Computed values

1. MoTa₂Si₆ in C222, No. 21: MACE-MPA-0 (machine-learned potential) bulk elastic modulus 264 GPa
2. Sc₃BSn in Pm-3m, No. 221: PET-OMat-S (machine-learned potential) bulk elastic modulus 88 GPa
3. Zn₄SeS₃ in P-43m, No. 215: Stillinger-Weber (force field) bulk elastic modulus 80 GPa
4. Cu in Fm-3m: PBEsol bulk elastic modulus 164 GPa; vs experiment: bulk modulus = 139 GPa (single crystal, from elastic constants)
5. NiPdCoFe in Pmmm, No. 47: EAM (force field) bulk elastic modulus 155 GPa
6. Pd₂CsO₃ in R-3m, No. 166: MACE-MPA-0 (machine-learned potential) bulk elastic modulus 52 GPa
7. ScAlAs2 in I41/amd: MACE-MPA-0 (machine-learned potential) bulk elastic modulus 79 GPa
8. Pb₂SSe in Imma, No. 74: PET-MAD-S 1.6 (machine-learned potential) bulk elastic modulus 52 GPa
9. W₄S₃Se₄Te in Cm, No. 8: PET-OMAD-S+D3(BJ) (machine-learned potential) bulk elastic modulus 74 GPa
10. Cu₂STe in P3m1, No. 156: PET-OMAD-S (machine-learned potential) bulk elastic modulus 75 GPa
11. TiAlSrLaO₆ in F-43m, No. 216: PBEsol bulk elastic modulus 195 GPa
12. zinc-blende ZnS in F-43m: CHGNet 0.3.0 (machine-learned potential) bulk elastic modulus 56 GPa; vs experiment: bulk modulus = 78 GPa (cubic, 293 K, polycrystal average from single-crystal data)
13. AgNaClBr in R3m, No. 160: PET-MAD-S 1.6 (machine-learned potential) bulk elastic modulus 34 GPa
14. MoWS₂Se₂ in Pm, No. 6: MACE-MPA-0+D3(BJ) (machine-learned potential) bulk elastic modulus 65 GPa
15. ZnCu₃PdV₃ in P4mm, No. 99: PET-MAD-S 1.6 (machine-learned potential) bulk elastic modulus 151 GPa
16. InGa4AlP6 in R3: PBEsol bulk elastic modulus 81 GPa